Calculated properties

According to r²SCAN, C4 Hg1 Mn1 N4 S4 (space group I-4, #82) has a convex hull distance ΔE_hull of 260 meV/atom, an E_coh of 4.60 eV atom⁻¹, a density of 2.85 g/cm^3 and a formation energy E_f calculated with spin–orbit coupling (SOC) of 0.053 eV atom⁻¹.
According to r²SCAN, Ga1 Li4 O6 Ta1 (space group C2, #5) has an enthalpy of formation of -2.51 eV atom⁻¹.